{"compound": "H-terminated Ge(111) with one H per top-layer Ge atom", "system": "reaction Ge-H* + Ti(NMe2)4 → Ge-Ti(NMe2)3* + HNMe2 (ligand exchange on a hydrogen-ended surface), lateral cell area of 1.25 nm²", "method": "r2SCAN+rVV10", "ZPE correction to the reaction energy, separated reactants → separated products [eV]": 0.11}
{"compound": "Si(100)-(2×1), with one F on each dimer atom", "system": "etch step Br(g) → Br (on its neighbour Si), with the surface's Si-Si parted (the first reaction of Br• near the Si-Si dimer bond of (*Si)2(*SiF)SiF), 1.18 nm² cell", "method": "r2SCAN+rVV10", "remark": "the path was followed in a higher electronic state; without the halogen atom's spin-orbit coupling", "change in zero-point energy from the separated reactants to the product [eV]": 0.01}